With r2SCAN, we obtain for O segregant at the N-terminated Rh(111)/WC-type TaN(0001) coincidence interface (substituting for Rh 1.2 Å from the interface plane, one solute atom per 1.00 nm², matched at 16:13 surface cells, rotated by 13.9°, TaN strained by 1.5% and 1.5%) (remark: not checked against measurements; an idealized interface, with no sites tried inside the TaN; the solute relaxes over 1 Å off that site) a segregation energy relative to an interstitial site in bulk Rh (negative = favorable segregation) of -0.54 eV.

With r2SCAN, we obtain for B at the Rh/SiO₂ coincidence phase boundary, (111) plane of Rh against the O-terminated (0001) plane of α-quartz SiO₂ (one solute atom per 0.81 nm², matched at 13:4 surface cells, rotated by 13.9°, SiO2 strained by -1.5% and -1.5%) (remark: not checked against measurements; an idealized interface, with no sites tried inside the SiO2) a segregation energy at the most stable site, relative to an interstitial site in bulk Rh (negative = favorable segregation) of -2.73 eV.